CsSrAcBr6 (space group No. 163) by r2SCAN+rVV10 -> first-neighbor distance r(Ac–Br) 3.04 Å, first-neighbor distance r(Sr–Br) 3.04 Å, first-neighbor distance r(Cs–Br) 3.58 Å
ScCoC (space group No. 131) by DFT (r2SCAN) -> first-neighbor distance r(Co–C) 1.78 Å, first-neighbor distance r(Sc–C) 2.35 Å
NiIrIn2 (space group P4/mmm) by DFT (r2SCAN) -> first-neighbor distance r(Ni–In) 2.71 Å, first-neighbor distance r(Ir–In) 2.80 Å
Mg3Ga4Al2 (space group No. 12) by DFT (r2SCAN) -> nearest-neighbour spacing d(Ga–Ga) 2.48 Å, first-neighbor distance r(Ga–Al) 2.49 Å, first-neighbor distance r(Mg–Ga) 2.71 Å
Tl3Cu2HgF9 (space group No. 164) by DFT (r2SCAN) -> first-neighbor distance r(Cu–F) 2.00 Å, first-neighbor distance r(Hg–F) 2.30 Å, first-neighbor distance r(Tl–F) 2.93 Å
Na2LiPdF6 (space group No. 14) by DFT (r2SCAN) -> first-neighbor distance r(Li–F) 1.91 Å, first-neighbor distance r(Pd–F) 1.96 Å, first-neighbor distance r(Na–F) 2.27 Å
HfPd8Sn2 (space group No. 12) by DFT (r2SCAN) -> first-neighbor distance r(Pd–Sn) 2.64 Å, first-neighbor distance r(Hf–Pd) 2.76 Å, nearest-neighbour spacing d(Pd–Pd) 2.76 Å
TiPd8Ge2 (space group No. 12) by DFT (r2SCAN) -> first-neighbor distance r(Pd–Ge) 2.43 Å, first-neighbor distance r(Ti–Pd) 2.64 Å
K4AcNp3O12 (space group C2/m) by r2SCAN+U -> first-neighbor distance r(Np–O) 1.94 Å, first-neighbor distance r(Ac–O) 2.41 Å, first-neighbor distance r(K–O) 2.83 Å
CeEuAl3O7 (space group No. 35) by r2SCAN+U -> first-neighbor distance r(Al–O) 1.73 Å, first-neighbor distance r(Ce–O) 2.36 Å, first-neighbor distance r(Eu–O) 2.53 Å
Ir2Zn (space group C2/m) by DFT (r2SCAN) -> first-neighbor distance r(Ir–Zn) 2.60 Å, nearest-neighbour spacing d(Ir–Ir) 2.65 Å
ZnAs2O4 (space group P42/mbc) by DFT (r2SCAN) -> first-neighbor distance r(As–O) 1.74 Å, first-neighbor distance r(Zn–O) 2.02 Å
Pr2SnI2 (space group P-3m1) by r2SCAN+rVV10 -> first-neighbor distance r(Pr–Sn) 3.16 Å, first-neighbor distance r(Pr–I) 3.28 Å
Ni4GeSi (space group No. 62) by DFT (r2SCAN) -> first-neighbor distance r(Ni–Si) 2.25 Å, first-neighbor distance r(Ni–Ge) 2.27 Å
Na5TlSn3 (space group No. 14) by DFT (r2SCAN) -> nearest-neighbour spacing d(Sn–Sn) 2.91 Å, first-neighbor distance r(Tl–Sn) 3.12 Å, first-neighbor distance r(Na–Sn) 3.13 Å, first-neighbor distance r(Na–Tl) 3.18 Å
Ag5SF2 (space group No. 8) by DFT (r2SCAN) -> first-neighbor distance r(Ag–F) 2.23 Å, first-neighbor distance r(Ag–S) 2.38 Å
La5Sn3S (space group No. 193) by DFT (r2SCAN) -> first-neighbor distance r(La–S) 2.95 Å, first-neighbor distance r(La–Sn) 3.32 Å
Ti2TaAl (space group No. 63) by DFT (r2SCAN) -> first-neighbor distance r(Ti–Ta) 2.75 Å, first-neighbor distance r(Ti–Al) 2.77 Å
Ba2TmPaS6 (space group P21/c) by r2SCAN+rVV10 -> first-neighbor distance r(Pa–S) 2.62 Å, first-neighbor distance r(Tm–S) 2.65 Å, first-neighbor distance r(Ba–S) 3.15 Å
MgCoMn3O8 (space group R-3m) by r2SCAN+U -> first-neighbor distance r(Mn–O) 1.90 Å, first-neighbor distance r(Mg–O) 2.06 Å, first-neighbor distance r(Co–O) 2.12 Å
K2Mn(SO4)2·4H2O (space group No. 2) by r2SCAN+U -> first-neighbor distance r(H–O) 0.98 Å, first-neighbor distance r(S–O) 1.46 Å, first-neighbor distance r(Mn–O) 2.13 Å, first-neighbor distance r(K–O) 2.72 Å
BaMgGa2 (space group No. 11) by DFT (r2SCAN) -> nearest-neighbour spacing d(Ga–Ga) 2.65 Å, first-neighbor distance r(Mg–Ga) 2.75 Å, first-neighbor distance r(Ba–Ga) 3.46 Å
SrNiZn3 (space group No. 221) by DFT (r2SCAN) -> first-neighbor distance r(Ni–Zn) 2.31 Å, first-neighbor distance r(Sr–Zn) 3.27 Å
C32H20Cl4F6N4NiS2 (space group No. 2) by r2SCAN+rVV10 -> first-neighbor distance r(H–C) 1.08 Å, first-neighbor distance r(N–C) 1.17 Å, first-neighbor distance r(C–F) 1.32 Å, nearest-neighbour spacing d(C–C) 1.38 Å, first-neighbor distance r(C–Cl) 1.77 Å, first-neighbor distance r(C–S) 1.77 Å
C3H8N10O4 (space group No. 2) by r2SCAN+rVV10 -> first-neighbor distance r(H–N) 1.01 Å, first-neighbor distance r(O–N) 1.22 Å, first-neighbor distance r(C–N) 1.33 Å, nearest-neighbour spacing d(N–N) 1.33 Å
Ca3P2 (space group No. 164) by r2SCAN+rVV10 -> first-neighbor distance r(Ca–P) 2.80 Å
RaCe2EuO6 (space group No. 26) by DFT (r2SCAN) -> first-neighbor distance r(Ce–O) 2.22 Å, first-neighbor distance r(Eu–O) 2.45 Å, first-neighbor distance r(Ra–O) 2.66 Å
Cr2Pt9Zn (space group No. 123) by DFT (r2SCAN) -> first-neighbor distance r(Cr–Pt) 2.75 Å, nearest-neighbour spacing d(Pt–Pt) 2.75 Å, first-neighbor distance r(Pt–Zn) 2.76 Å
Ba2Pd2Au (space group No. 12) by DFT (r2SCAN) -> nearest-neighbour spacing d(Pd–Pd) 2.64 Å, first-neighbor distance r(Pd–Au) 2.71 Å, first-neighbor distance r(Ba–Pd) 3.27 Å, first-neighbor distance r(Ba–Au) 3.36 Å
FeGa4 (space group No. 229) by DFT (r2SCAN) -> first-neighbor distance r(Fe–Ga) 2.40 Å
Na3PaV2Te6 (space group C2/m) by r2SCAN+rVV10 -> first-neighbor distance r(V–Te) 2.86 Å, first-neighbor distance r(Pa–Te) 3.01 Å, first-neighbor distance r(Na–Te) 3.10 Å
CrSe3 (space group No. 14) by r2SCAN+rVV10 -> nearest-neighbour spacing d(Se–Se) 2.41 Å, first-neighbor distance r(Cr–Se) 2.48 Å